| formula | symmetry | case | functional | result |
|---|---|---|---|---|
| tetragonal intermetallic Ta3Ru4Al (110) surface | P4/mmm | 8.6 Å thick film | r2SCAN+SOC | work function 4.66 eV |
| trigonal Li2ThAs2 (lithium thorium arsenide) | P-3m1 | Se_As, site fraction 1/18 | HSE06 | calculated widest gap near the Fermi level 1.439 eV; calculated gap between filled and empty levels 0.000 eV |